Q: What does HISS give for C on O's site next to interstitial K in alpha-quartz SiO2 [P3221] (net spin 1 μB at charge 0 and 0 μB at charge -1) (remark: this method missed its lab check)?
A: The charge-state transition level (−/0) referenced to the VBM is 5.00 eV and the charge-state transition level (−/0) under the CBM is 3.98 eV.

Task: estimate the RPBE//rev-vdW-DF2 result for the reaction Co(iPr-dad)2* → Co(iPr-dad)* + iPr-dad* on Co/Si-terminated CoSi2(110) (iPr-dad: 1,4-diisopropyl-1,4-diazabutadiene) (remark: this method puts whole depositions too far uphill).
Answer: energy of reaction with all species adsorbed separately -2.67 eV

Task: estimate the DD-PBE0 on HSE06 geometries result for Sc on Hf's site next to a vacancy of O in monoclinic HfO2 [P21/c] (charge 0, spin 1/2, on the O site with 3 Hf at a mean 2.08 Å, about C1 symmetry).
Answer: net spin magnetization summed over all Hf sites 0.52 electrons, net spin magnetization summed over all O sites 0.33 electrons and net spin magnetization summed over all Sc sites 0.15 electrons

Q: What does r2SCAN give for an O atom (neighbours Zn at 1.99 Å (which has 5 O), In at 2.18 Å (5 O), In at 2.24 Å (5 O), In at 2.26 Å (6 O)) in amorphous In-Ga-Zn oxide (In:Ga:Zn = 2:1:2) (defect-free, quenched sample 6) (remark: not checked against measurements; a learned potential made the glass)?
A: The initial-state O 1s core-level shift (CLS) from the mean O binding energy in the defect-free film is 0.08 eV.

Q: What does LC-ωPBE-D3(BJ)/SMD//B3LYP-D4 give for the aqueous cleavage of the Hf-N bond of Hf(OH)3-NHHf(OH)3 (a cluster model of the oxidised surface of a nitride of Hf) by H2O2 (keeping its O-O bond) (3 further explicit waters, etchant at 1 mol/L, a path on which the metal first binds the new group) (remark: this method missed its lab check; in ωB97M-V/SMD it lies below a neighboring minimum, so is no barrier from that side; includes the metal's uptake of water; the metal may hold too few waters; forms with a further bridge, which can be much lower, were left out)?
A: The Gibbs free energy of the second transition state (H transfer) relative to the separated reactants at 25 °C is -169.9 kJ mol⁻¹ and the Gibbs free energy of TS3 (H transfer) relative to the separated reactants at 25 °C is -194.4 kJ mol⁻¹.

Q: What does HSE06 give for Na_Ca-V_F in fluorite CaF2 (energetically preferred configuration in each charge state) (remark: not checked against measurements)?
A: The V_rel (q = -1, EF = VBM) is 5.9 Å³ and the relaxation volume of the defect with charge -1, electron chemical potential at the CBM is -6.3 Å³.

Task: estimate the r2SCAN result for vacancy-mediated Nb diffusion in Al3Ni2 [P-3m1, #164] (substitutional on the Ni site, paired with a Ni vacancy, chemical potentials limited by the elemental phases or spontaneous vacancy formation, competing compounds neglected) (remark: this method missed its lab check; may not be converged with the cell's size; an upper bound; diffusion in real samples may be far faster).
Answer: Ea for diffusion, equilibrium cv, Ni-rich 3.02 eV and Ea for diffusion, equilibrium cv, Al-rich 1.42 eV

Q: What does LC-ωPBE-D3(BJ)/SMD//B3LYP-D4 give for tin–oxygen bond rupture by the combined action of HF and H3O⁺ in water for the SnF3–OSi(OH)3 cluster representing tin silicate (3 more waters included explicitly, 1 mol dm⁻³ etchant with its components already associated, metal first takes up the new ligand) (remark: this method missed its lab check; in ωB97M-V/SMD it lies below a neighboring minimum, so is no barrier from that side; includes the metal's uptake of water; the metal may hold too few waters; forms with a further bridge, which can be much lower, were left out)?
A: The Gibbs free energy of the second transition state (H transfer) relative to the separated reactants at 25 °C is -94.7 kJ mol⁻¹.

Q: What does r2SCAN-D4/SMD//B3LYP-D4 give for the oxidation of the Si–Si bond in the silicon cluster model Si(SiH3)2F-SiH3 by ClO⁻ in aqueous solution (stepwise oxidative pathway, 1 M etchant, 3 added explicit waters) (remark: this method missed its lab check; rough, as its top isn't a saddle; only the oxidant's O transfer was searched, and its Cl transfer may be much faster)?
A: The Gibbs free energy barrier at 25 °C (largest rise from the reactants or any preceding minimum) is 35.5 kJ mol⁻¹ and the common logarithm of the transition-state theory (TST) rate per bond per second in 1 molar etchant at 25 °C is 6.6.

Task: estimate the HSE06 result for In_Si-Pt_Si in Si (energetically preferred configuration in each charge state) (remark: the spin is unsure).
Answer: V_rel (q = -1, EF = VBM) 9.2 Å³, relaxation volume of the defect with charge -1, electron chemical potential at the CBM 12.0 Å³, biaxial strain coefficient of the defect formation energy ((001) plane, tensile positive), lowest value over all orientations, charge state -1, Fermi energy at the valence-band edge -147 meV/%, largest (most positive) strain derivative of the formation energy among defect orientations, (001) biaxial tension, charge state -1, Fermi level at the valence band maximum -32 meV/%, strain derivative of the defect formation energy for uniaxial stress along [110] (tensile strain positive), charge state -1, EF at the VBM, minimum over defect orientations -168 meV/% and max ∂E_form/∂ε for [110] uniaxial stress, tension positive, maximum taken over orientations, charge state q = -1, εF = VBM 30 meV/%

Task: estimate the PBEsol on HSE06 geometries result for C_N-Mg_B in hexagonal BN (at the measured lattice, charge +1, spin 1/2, about Cs symmetry, nucleus: Mg with 3 N at 2.01 to 2.10 Å and 1 C at 2.10 Å, part of the defect, 2.01 Å from the atom with the most spin) (remark: the isotropic part lacks core polarization).
Answer: A_iso(²⁵Mg) 4.29 MHz and ²⁵Mg axial hyperfine parameter b (A∥ = a + 2b) -0.10 MHz

Task: estimate the HSE06 result for Al_Y-V_O in cubic Y2O3 [Ia-3, #206] (charge -1, spin 1/2, on the Y site with 6 O at a mean 2.28 Å, about C1 symmetry, nucleus: Y with 5 O at 2.15 to 2.37 Å, 3.62 Å from the atom with the most spin).
Answer: Voronoi spin population of the atom 0.089 electrons, s-orbital spin population in the atom's PAW sphere 0.005 electrons, p-orbital spin population in the atom's PAW sphere 0.020 electrons, d-projected spin magnetization within the atom's PAW sphere 0.026 electrons and atomic f spin population ρf (PAW sphere) 0.002 electrons

Q: What does PBEsol ΔSCF on r2SCAN+rVV10 geometries give for a surface Ir atom (bonded to H, O and 9 Ir; 1.2 Å below the adsorbate-free surface's top heavy atom; one of 2 alike) beside reacted SiH3(NMe2) (split into C2H7NSi (on Ir and O), H (on Ir) and OH (with O from the slab, with no bond to the surface)) on Ir(111)-(2×2)-O (θ = 1/4, fcc sites) (coverage 0.98 × 10¹⁴ cm⁻²) (remark: its lab check passed, but had no case like this; other products may be lower)?
A: The Ir 4f7/2 BE (vs. EF, one-point calibration to experiment) is 60.68 eV and the ΔEB(Ir 4f7/2) relative to the substrate line is -0.13 eV.

Task: estimate the r2SCAN+rVV10 result for the reaction O-H* + O-Ti(C5H5)(NMe2)2* → (O)2Ti(C5H5)(NMe2)* + HNMe2 (later ligand exchange; following O-H* + TiCp(NMe2)3 → O-Ti(C5H5)(NMe2)2* + HNMe2; the grafted Ti is bonded to one O of the surface) on hydroxylated (001) surface of anatase TiO2, bearing 4.7 terminal OH groups per square nanometre (1.28 nm² supercell).
Answer: ZPE contribution to the reaction energy, taken to the separated products 0.01 eV

Q: What does harmonic transition-state theory on RPBE//rev-vdW-DF2 give for the splitting of surface-bound CH3CH2OH into surface-bound CH3CHOH and one hydrogen adatom on ruthenium (0001) precovered with methylcyclopentadienyl at an areal density of 1.9 nm⁻² (supercell area of 1.59 nm²) (remark: the reactant is unbound in this method, so this means little)?
A: The log10 of the forward rate constant in s⁻¹ at 200 °C is 4.2, the log10 of the forward rate constant in s⁻¹ at 300 °C is 5.7 and the log10 of the forward rate constant in s⁻¹ at 400 °C is 6.8.

Q: What does r2SCAN give for an O atom (bonded to 2 In and 2 Zn; 2.68 Å from the defect) at interstitial H (charge -1; as H on metal; nearest metals Zn at 1.7 Å, Zn at 1.8 Å, In at 2.9 Å, Zn at 3.0 Å and Zn at 3.2 Å) in amorphous In-Zn-O with In:Zn = 1:2 (remark: such values missed their lab check; a learned potential made the glass; usually not the lowest form at this charge)?
A: The oxygen-17 quadrupolar coupling C_Q is 2.38 MHz and the ηQ is 0.87.